DFT results

Crystal & Case & Functional & Remark & Result \\
\hline
interstitial Ga in phosphosilicate glass, one P to every eight Si & averaged over cells with only the lowest-energy site of each counted & PBEsol on r2SCAN geometries & not checked against measurements; the glass is a bond-switching model & trap level E$_{t}$ − E$_{v}$ (3+/+) 0.43 eV; trap level E$_{t}$ − E$_{v}$ (+/0) 4.31 eV \\
clean surface of InGaZnO$_{4}$ in the amorphous phase & C atom (in C6H16NSi; bonded to 3 H and C; one of 4 alike) of reacted SiH3(NiPr2) (split into C6H16NSi (on Ga and O) and H (on Zn)), adsorbed at an areal density of 0.86/nm² & r2SCAN ΔSCF on r2SCAN+rVV10 geometries & not checked against measurements; one small patch, and a learned potential made the glass; other products may be lower & ΔBE(C 1s) vs. C bonded to 3 H and C in SiH$_{3}$(NiPr$_{2}$)(g) 0.42 eV; initial-state C 1s CLS vs. C with 3 H and one C as nearest neighbors in SiH$_{3}$(NiPr$_{2}$) vapor 1.39 eV; C 1s BE shift due to final-state effects (ref. C bound to 3 H and C in SiH$_{3}$(NiPr$_{2}$) vapour) -0.97 eV \\
aqueous cleavage of the Si-Si bond of Si(AsH2)(SiH3)(OH)-SiH3 (a cluster model of silicon with arsenic) by F⁻ & associative pathway, 3 additional explicit waters, etchant concentration 1 mol/L & ωB97M-V/C-PCM//B3LYP-D4 & this method missed its lab check & Gibbs free energy barrier at 25 °C (largest rise from the reactants or any preceding minimum) 57.8 kJ/mol; base-10 logarithm of the per-bond Eyring rate in s⁻¹ at 25 °C and an etchant concentration of 1 mol L⁻¹ 2.7 \\
gas-phase dissociative electron attachment e⁻ + ZrF(NMe2)2 → Zr(NMe2)2⁻ + F & - & r2SCAN-D4//ωB97X-D3(BJ) & not checked against measurements & reaction threshold energy from thermochemistry at 0 K 6.64 eV \\